First-principles data

Calculations on polar orthorhombic (Pca21) ZrO2 with Mg on 3.12% of the cation sites and compensating vacancies on 1.56% of the O sites ((111) film at -3% biaxial strain, one quasi-random Zr31MgO63 cell, lowest unconstrained path found for polarization reversal in 32 formula units) with r2SCAN meta-GGA (remark: not checked against measurements; the path passes a structure below both polar states) yield an energy barrier to polarisation reversal, ΔEb of 20.6 meV per formula unit.
Calculations on wurtzite-type Al0.75Sc0.25N with yttrium substituted on 16.7% of the cation sites ((0001) film at +1% biaxial strain, one quasi-random Al28Sc12Y8N48 cell, lowest unconstrained path found for polarization reversal in 48 formula units) with DFT-LDA (remark: not checked against measurements) yield an energy barrier to polarisation reversal, ΔEb of 39.6 meV per formula unit.
Calculations on cation-codoped polar orthorhombic HfO2 containing Al (3.12% of cation sites) and Nb (3.12% of cation sites) (stress-free, one quasi-random Hf30AlNbO64 cell, uniform polarization reversal with oxygen crossing the cation planes, through Pbcm) with r²SCAN+rVV10 (remark: not checked against measurements) yield an energy barrier to polarisation reversal, ΔEb of 159.9 meV per formula unit, an energy of the polarization-reversed state with respect to the starting state, for a fixed dopant arrangement of -1.8 meV per formula unit and a half of the polarisation reversal 2P_s along the c-axis of 70.7 μC/cm2.
Calculations on vacancy-compensated Ni-doped Pca2₁ HfO2, Ni on 3.12% of cation sites and vacancies on 1.56% of O sites (stress-free, one quasi-random Hf31NiO63 cell, uniform polarization reversal with the polar and spacer layers swapping roles) with r2SCAN meta-GGA (remark: not checked against measurements; another path to the same state is lower) yield an energy barrier to polarisation reversal, ΔEb of 73.0 meV per formula unit.
Calculations on wurtzite Al0.67Sc0.33N with Ti on 4.17% of the cation sites and C on 4.17% of the anion sites (stress-free, one quasi-random Al30Sc16Ti2C2N46 cell, lowest unconstrained path found for polarization reversal in 48 formula units) with DFT-LDA (remark: not checked against measurements) yield an energy barrier to polarisation reversal, ΔEb of 29.6 meV per formula unit.
With r2SCAN meta-GGA, we obtain for the polar Pca2₁ phase of ZrO2 with 6.25 cat.% Sn (stress-free, one quasi-random Zr30Sn2O64 cell, uniform polarization reversal with the polar and spacer layers swapping roles) (remark: not checked against measurements; another path to the same state is lower) an energy barrier to polarisation reversal, ΔEb of 54.8 meV per formula unit.
With HSE06 on r²SCAN+rVV10 geometries, we obtain for Pca2₁ ZrO2 with Ce on 12.5% of cation sites, the dopants filling neighbouring cation planes one after another along b (stress-free, Zr28Ce4O64 cell, lowest unconstrained path found for polarization reversal in 32 formula units) (remark: not checked against measurements) an energy barrier to polarisation reversal, ΔEb of 19.2 meV per formula unit.
With DFT (PBEsol), we obtain for polar orthorhombic (Pca21) ZrO2 with Ba on 3.12% of the cation sites and compensating vacancies on 1.56% of the O sites ((001) film at 0% biaxial strain, one quasi-random Zr31BaO63 cell, uniform polarization reversal with oxygen crossing the cation planes, through Pbcm) (remark: not checked against measurements) an energy barrier to polarisation reversal, ΔEb of 131.7 meV per formula unit, an energy of the polarization-reversed state with respect to the starting state, for a fixed dopant arrangement of -0.1 meV per formula unit and a half of the polarisation reversal 2P_s along the c-axis of 63.4 μC/cm2.